DFT results

With rev-vdW-DF2, we obtain for SiH3(NMe2) adsorbed on bare Ru(0001) (coverage 0.99 per nm², reacted: split into SiC2H6N (on Ru) and 3 × H (on Ru), 3 Si-H bonds opened) a shortest bond from adsorbate Si to surface Ru of 2.34 Å. With rev-vdW-DF2, we obtain for adsorbed SiH3SiH on the Ru/Si-terminated (110) surface of CsCl-type RuSi (remark: a bond is so stretched that an adsorbate may be little more than its pieces) a shortest Si–Ru bond length between adsorbate and surface of 2.33 Å, a minimum Si-Si bond length between adsorbate and surface of 2.42 Å, a shortest H–Ru bond length between adsorbate and surface of 1.73 Å and a maximum Si–H bond distance in the adsorbate of 1.73 Å.